Calculated properties

Formula & Symmetry & Case & Theory & Remark & Result \\
\hline
Ni$_3$Si & Pm$\bar{3}$m & L1_2 structure, uniaxial tension along [110], all other stress components relaxed & r2SCAN meta-GGA & past the first instability in r2SCAN & ε$_{trans}$ along [001] at ε$_{axial}$ = +5% -2.5 %; ε$_{trans}$ along [001] at ε$_{axial}$ = +7.5% -3.8 %; ε$_{trans}$ along [001] at ε$_{axial}$ = +8.1% -4.2 %; ε$_{trans}$ along [001] at ε$_{axial}$ = +8.8% -4.7 %; ε$_{trans}$ along [001] at ε$_{axial}$ = +9.3% -5.0 %; ε$_{trans}$ along [001] at ε$_{axial}$ = +10% -5.5 % \\
Ge & Fd$\bar{3}$m & ordered alloy formed by replacing 1 out of every 16 Ge atoms with Bi, neutral Ge$_{15}$Bi supercell, space group F$\bar{4}$3m, uniaxial tension along [111], all other stress components relaxed & r2SCAN meta-GGA & - & lateral strain ε$_{lat}$ normal to the plane containing the load axis and [1$\bar{1}$0] at 1% longitudinal tensile strain -0.3 %; lateral strain ε$_{lat}$ normal to the plane containing the load axis and [1$\bar{1}$0] at 2.5% longitudinal tensile strain -0.6 %; lateral strain ε$_{lat}$ normal to the plane containing the load axis and [1$\bar{1}$0] at 5% longitudinal tensile strain -1.0 %; lateral strain ε$_{lat}$ normal to the plane containing the load axis and [1$\bar{1}$0] at 7.5% longitudinal tensile strain -1.4 %; lateral strain ε$_{lat}$ normal to the plane containing the load axis and [1$\bar{1}$0] at 10% longitudinal tensile strain -1.6 %; lateral strain ε$_{lat}$ normal to the plane containing the load axis and [1$\bar{1}$0] at 11.2% longitudinal tensile strain -1.8 % \\
W & Im$\bar{3}$m & ordered alloy formed by replacing 1 out of every 16 W atoms with Nb, uncharged W$_{15}$Nb ordered cell, symmetry Pm-3m, pulled along [100] under uniaxial stress & r2SCAN meta-GGA & - & ε$_{trans}$ along [010] at ε$_{axial}$ = +1% -0.3 %; ε$_{trans}$ along [010] at ε$_{axial}$ = +2.5% -0.6 %; ε$_{trans}$ along [010] at ε$_{axial}$ = +5% -1.3 %; ε$_{trans}$ along [010] at ε$_{axial}$ = +7.5% -2.0 %; ε$_{trans}$ along [010] at ε$_{axial}$ = +10% -2.7 %; ε$_{trans}$ along [010] at ε$_{axial}$ = +12.5% -3.5 % \\
ZrAl3 & I4/mmm & D023 structure, in tension along [100], other stresses relaxed & r2SCAN meta-GGA & past the first instability in r2SCAN & lateral strain ε$_{lat}$ normal to the plane containing the load axis and [010] at 12.5% longitudinal tensile strain -1.2 %; lateral strain ε$_{lat}$ normal to the plane containing the load axis and [010] at 15% longitudinal tensile strain -1.4 %; lateral strain ε$_{lat}$ normal to the plane containing the load axis and [010] at 17.5% longitudinal tensile strain -1.8 %; lateral strain ε$_{lat}$ normal to the plane containing the load axis and [010] at 20% longitudinal tensile strain -1.7 %; lateral strain ε$_{lat}$ normal to the plane containing the load axis and [010] at 21.2% longitudinal tensile strain -1.5 % \\
InP & P6$_3$mc & B4 structure, tensile axis ∥ [2$\bar{1}$$\bar{1}$0], uniaxial stress state & r2SCAN meta-GGA & - & ε$_{trans}$ along [0001] at ε$_{axial}$ = +28.1% -7.3 % \\